At the r2SCAN meta-GGA level, V2Ru3Ge2 [R3m] shows a density of 9.03 g/cm³ and a cohesive energy of 5.55 eV/atom.